Calculated properties

According to HSE06 hybrid DFT, a substitutional Pd dopant in Ge (in its lowest form at each charge) (remark: the spin is unsure; a charge isn't stable at this strain) has a (+1/0) transition level above the valence band maximum under -2% biaxial (001) in-plane strain, for the lowest-energy orientation of -0.193 eV, a (+1/0) transition level above the valence band maximum under +2% biaxial (001) in-plane strain, for the lowest-energy orientation of -0.144 eV and a defect level E(+1/0) − Ev in the most stable orientation, uniaxially stressed along [110] to -1% strain of -0.042 eV. According to RPBE, the Zn_Cu substitutional defect at the (112) symmetric [1-10]-tilt grain boundary in θ-CuAl2 (one solute atom per 0.83 nm²) (remark: not checked against measurements) has an E_seg at the most stable segregation site, relative to a substitutional site in bulk CuAl2 (negative if bound) of -0.13 eV. At the r2SCAN meta-GGA level, the complex formed by a F-on-O substitution and a Si-on-Y substitution in cubic Y2O3 (in its lowest form at each charge) (remark: not checked against measurements) shows a min eig(Pij), elastic dipole tensor, q = +2, EF − E_VBM = 0 (positive for expansion) of -12.8 eV, a middle eigenvalue of the elastic dipole tensor, charge state +2, EF at the valence band maximum (positive for lattice expansion) of -11.0 eV and a largest principal value of the elastic dipole tensor in charge state +2 with the Fermi level at the VBM (positive for lattice expansion) of -8.0 eV. According to LC-ωPBE-D3(BJ)/SMD//B3LYP-D4 with no outer waters, the aqueous conversion of [RuO2(C3H3O4)(OH)(H2O)] (trigonal bipyramidal, triplet, ligand bound by 1 carboxyl O, protonated at carboxyl O) to [RuO2(C3H4O4)(OH)2] (trigonal bipyramidal, singlet, ligand bound by 1 carboxyl O, protonated at carboxyl O ×2) (balanced by liquid water; ligand, in any protonation state: malonate) (remark: not checked against measurements) has a standard ΔG at 25 °C of 32.6 kJ mol⁻¹. At the optB86b-vdW on r2SCAN geometries level, vacancy-assisted Fe migration in hexagonal NbSi2 (niobium silicide) [P6_222] (on Nb's site, paired with a vacancy of Nb) (remark: the same calculation in r2SCAN missed its lab check; an upper bound) shows a diffusion activation energy at constant vacancy concentration of 4.39 eV. At the HSE06 hybrid DFT level, a Ni-on-La substitution in hexagonal La2O3 (net spin 3 μB at charge 0 and 2 μB at charge -1) (remark: the carrier changes its orbital on the way; such barriers missed their lab check, and real ones can be far lower) shows a Marcus barrier for conduction-band electron capture by the 0 charge state of 0.95 eV. At the r2SCAN meta-GGA level, an Li atom inserted into amorphous HfSiO4 (charge +1, Fermi level at mid-gap, mean over cells' lowest sites) (remark: not checked against measurements; a learned potential made the glass; the glass settled further in some cells) shows a formation energy in the Li-rich limit (bulk Li reference) of -2.78 eV and a solution energy relative to a free lithium atom of -4.36 eV. At the r2SCAN meta-GGA level, Si at the Σ17 (530)[001] symmetric tilt boundary in bcc W (most stable site, one solute atom per 0.88 nm²) shows a shortest Si-W distance from the solute of 2.32 Å, a q_Bader of the Si solute of -0.44 e and a volume of the Voronoi polyhedron around the Si solute of 13.0 Å3. At the ωB97X-D3(BJ) level, the product complex of the gas-phase protolysis Rh(EtCp)(CO)2 + HCl → RhCl(CO)2 + EtCpH (singlet; EtCpH: 1-ethylcyclopentadiene) shows a Rh-C bond length (bond that breaks during the reaction) of 2.31 Å, a Mayer bond order of the Rh–C bond broken in the reaction of 0.72, a H-Cl bond length (bond that breaks during the reaction) of 4.99 Å, a Mayer bond order of the H–Cl bond broken in the reaction of 0.00, a r(Rh–Cl) for the bond made in the reaction of 2.32 Å and a Mayer bond index of the Rh-Cl bond that the reaction creates of 0.73. According to HSE06 hybrid DFT, a Ca-on-Al substitution in α-Al2O3 [R-3c] (charge 0, spin 1/2, about C1 symmetry, nucleus: Ca with 6 O at 2.08 to 2.31 Å, part of the defect, 2.15 Å from the atom with the most spin) (remark: the isotropic part lacks core polarization) has a principal ⁴³Ca hyperfine coupling smallest in magnitude of -7.77 MHz, a middle principal ⁴³Ca hyperfine interaction constant by absolute value of -7.79 MHz and a principal ⁴³Ca hyperfine coupling largest in magnitude of -19.3 MHz. At the HISS level, interstitial H near the interface of SiO2 on relaxed Si0.25Ge0.75(001) (1.8 Å into the Si0.25Ge0.75 from interface 2, bonded to 1 Ge + 1 Si at charge +1, bonded to 1 Si at charge -1) (remark: one site in one model; the same calculation in HSE06 missed its lab check) shows a defect effective U parameter centered on charge state 0 of -0.01 eV. According to r2SCAN with HSE06 band edges + a polaron self-interaction correction, Sr on Be's site in wurtzite BeO [P63mc] (remark: the carriers may be the host's own) has a zero-phonon line for electron capture in charge state +1 of 8.06 eV, a dFC (electron capture, initial charge state +1) of 1.18 eV, a ⟨ħω⟩ (e⁻ capture, initial q = +1) of 107 meV, a lower bound on the HR factor for electron capture at charge +1 of 11.0, a classical barrier for nonradiative electron capture in the +1 charge state of 10.03 eV and a spectral width of the emission at T = 300 K (e⁻ capture, initial q = +1) of 0.85 eV. According to DFT (PBEsol), wurtzite GaN with 33.3% Lu on the cation sublattice ((0001) film at +3% biaxial strain, one quasi-random Ga32Lu16N48 cell, lowest unconstrained path found for polarization reversal in 48 formula units) (remark: not checked against measurements) has a ΔEsw (switching barrier) of 58.9 meV per formula unit. At the r2SCAN+rVV10 on r2SCAN geometries level, an interstitial Ir atom in a-SiO2 with an OH:Si ratio of 1:6 (Fermi level at mid-gap) (remark: not checked against measurements; the glass is a bond-switching model) shows a stable charge state q of 0.00 e. According to r2SCAN meta-GGA, the complex formed by an Al-on-Si substitution and an Al-on-Si substitution in sinoite (Si2N2O) (in its lowest form at each charge) (remark: the supercell may bias an open shell's anisotropy; not checked against measurements) has a slope of the defect formation energy versus biaxial strain in the (001) plane (tensile positive) for charge state 0 of -179 meV/% and a strain coefficient of the formation energy for uniaxial stress along [100], tension positive, charge state q = 0 of -104 meV/%. According to r2SCAN meta-GGA, a Zn atom (neighbours O at 1.93, 1.95 and 1.97 Å; H at 1.64 Å; nearest metal Ga at 2.92 Å; 1.64 Å from the defect) at an O vacancy with one H 2.2 Å away (charge -1; as H on metal; the missing O was bonded to 2 Ga and 1 Zn; the metals nearest to the vacant site are Ga at 1.4 Å, Ga at 1.6 Å, Zn at 2.4 Å, Ga at 2.7 Å and Zn at 3.1 Å) in gallium zinc oxide (amorphous, 5 Ga per 1 Zn) (remark: such values missed their lab check; a learned potential made the glass; metals trap two of the electrons) has a ⁶⁷Zn quadrupolar coupling constant C_Q of -13.6 MHz and a quadrupolar asymmetry of 0.53.